Simulation summary

At the hybrid DFT (HSE06) level, As on Si's site next to interstitial O in alpha-quartz SiO2 (P3221) (charge 0, spin 1/2, about C1 symmetry, nucleus: O with 1 Si at 1.61 Å and 1 As at 1.75 Å, 2.4 Å from the atom with the most spin) shows a ¹⁷O isotropic hyperfine coupling constant of -4.99 MHz, a ¹⁷O anisotropic hfi parameter (A∥ − a)/2 of -6.69 MHz, an e²qQ/h for ¹⁷O of -7.58 MHz, an asymmetry of the EFG tensor of 0.24, an integrated spin magnetization in the atom's Voronoi volume of 0.030 electrons and a spin-up minus spin-down s occupation in the atom's PAW sphere of 0.001 electrons.